First-principles data

the study of a defect (r²SCAN+rVV10, against HSE06's band edges) gives sodium replacing mercury in MgHg2S3 (space group Imm2) a defect's formation energy in mid-gap, under the growth that favours it of 0.64 eV.
the study of a defect (r²SCAN, against HSE06's band edges) predicts that V on Si's site in 6H-SiC (space group P63mc) has a defect's formation energy in mid-gap, under the growth that favours it of 2.71 eV.
the study of a defect (r²SCAN, against HSE06's band edges) predicts that sodium in an interstitial position in Bi7Ta3O18 (space group P1) has a defect's formation energy in mid-gap, under the growth that favours it of 0.88 eV and an interstitial's formation energy in mid-gap, from its element of -1.17 eV.
the study of a defect (r²SCAN, against HSE06's band edges, with one trapped carrier's self-interaction removed) gives lithium replacing zinc in Zn2SiO4 (space group Pbca) a defect's formation energy in mid-gap, under the growth that favours it of 0.91 eV.